First-principles data

With HISS, we obtain for rhombohedral Co3Fe in R-3m a N(E) within ~0.2 eV of E_F of 0.277 states/eV per atom, a spin polarisation near the Fermi level of -33.52 % and a largest local magnetic moment (spin contribution) of 3.209 Bohr magnetons.

With PBEsol, we obtain for the (100) face of tetragonal AsF2OSbSr2Ti2 in I4mm (8.1 Å thick) a N(E) within ~0.2 eV of E_F of 0.426 states/eV per atom.

Calculations on the (101) face of tetragonal MnRu4V5 in P4/mmm (11.5 Å thick) with PBEsol yield a N(E) within ~0.2 eV of E_F of 0.925 states/eV per atom.

Calculations on orthorhombic C3NbSi2 in Imm2 with vdW-DF-cx yield a N(E) within ~0.2 eV of E_F of 0.403 states/eV per atom.

Calculations on a film with its surfaces parallel to the (101) planes of Ge2Ru3Ta (about 11 Å thick, orientation given in the ordered crystal's axes, with platinum in place of the outermost ruthenium) with SCAN+rVV10 yield a N(E) within ~0.2 eV of E_F of 0.411 states/eV per atom.

With HSE03, we obtain for a film with its surfaces parallel to the (10-10) planes of Al5V (film thickness ca. 13 Å, Miller–Bravais indices {11-20} in the hexagonal parent, In substitution at the outermost Al positions) a N(E) within ~0.2 eV of E_F of 0.376 states/eV per atom, a spin polarisation near the Fermi level of -18.43 % and a largest local magnetic moment (spin contribution) of 2.706 Bohr magnetons.

Calculations on the (110) face of cubic AlCoRh2 in Fm-3m (6.3 Å thick) with rMS-RPBEl yield a N(E) within ~0.2 eV of E_F of 0.613 states/eV per atom, a spin polarisation near the Fermi level of -37.39 % and a largest local magnetic moment (spin contribution) of 2.366 Bohr magnetons.

With vdW-DF3-opt2, we obtain for hexagonal BiGa4In in P6/mmm (remark: doubtful) a N(E) within ~0.2 eV of E_F of 0.327 states/eV per atom.